First-principles data

[PBEsol] RuAl in Pm-3m, titanium atoms randomly occupying aluminum lattice sites, 24% of Al sites, equivalent to 11.8 per 100 total lattice sites: typical d_NN(Ti–Ti) = 3.05 Å, typical separation of Ti from its nearest Al neighbour = 2.96 Å, typical separation of Ti from its nearest Ru neighbour = 2.58 Å, typical d_NN(Al–Al) = 2.98 Å, typical separation of Al from its nearest Ru neighbour = 2.58 Å, typical d_NN(Ru–Ru) = 2.97 Å